Computed values

Q: What does harmonic transition-state theory on optB88-vdW//rev-vdW-DF2 give for the reaction N2H4* → 2 NH2* on Ru(0001) precovered with 1.9 (EtCp) per nm² (supercell area of 1.59 nm²) (remark: the same calculation in rev-vdW-DF2 missed its lab check on clean surfaces' barriers)?
A: The log₁₀ of the forward rate constant kf (s⁻¹) at 200 °C is 11.3, the log₁₀ of the forward rate constant kf (s⁻¹) at 300 °C is 11.6, the log₁₀ of the forward rate constant kf (s⁻¹) at 400 °C is 11.9 and the log10 of the reverse rate coefficient in s⁻¹ per surface site at 300 °C, for unit coverages of the reacting species is -5.5.

Q: What does harmonic transition-state theory on RPBE//rev-vdW-DF2 give for the reaction MoCp(CO)(NO)* → MoCp(NO)* + CO* on Mo(110)?
A: The log₁₀ of the forward rate constant kf (s⁻¹) at 200 °C is 5.9, the log₁₀ of the forward rate constant kf (s⁻¹) at 300 °C is 7.2, the log₁₀ of the forward rate constant kf (s⁻¹) at 400 °C is 8.1 and the log10 of the reverse rate coefficient in s⁻¹ per surface site at 300 °C, for unit coverages of the reacting species is 12.3.